First-principles data

We ran EAM (force field) on Co2Pd3Pt3 (Fmmm) (remark: not the ground state) and found that its Hill shear modulus is 74.15 GPa, its E_Hill is 203.1 GPa, its highest Γ-point phonon frequency of the simulation cell is 244.0 cm^-1, its Hill-averaged Poisson ratio is 0.369, its longitudinal wave velocity of the polycrystalline aggregate is 4.834 km s⁻¹ and its transverse acoustic velocity v_T in polycrystalline form is 2.200 km s⁻¹. We ran DFT (PBEsol) on zinc-blende cadmium oxide and found that its Hill shear modulus is 15.79 GPa, its E_Hill is 45.11 GPa, its energy difference ΔE with respect to the wurtzite phase is 11.77 meV/atom and its Hill-averaged Poisson ratio is 0.428.